Simulation summary

crystal & symmetry & method & calculated bandgap [eV] \\
\hline
GaAg$_2$SrSi & C2, monoclinic & optPBE-vdW & 0.00 \\
SnGeSi$_6$ & Pmm2, orthorhombic & HSE06 & 0.77 \\
Li2SnGeBr6 & R3 & HSE06 & 3.19 \\
NiRhLaP$_2$ & I$\bar{4}$m2, tetragonal & LDA & 0.00 \\